First-principles data

formula  case  method  remark  shortest Ti-Ru distance from the solute [Å]  Voronoi volume of the Ti solute [Å³]
interfacial Ti at coincident Ru(0001)/low-quartz SiO2(0001) (O-terminated)  most stable site, solute coverage 1 atom per 0.82 nm², 13:4 coincidence cell, 13.9° rotation, SiO2 strained -0.9% and -0.9%  r2SCAN meta-GGA  an idealized interface, with no sites tried inside the SiO2  2.37  10.9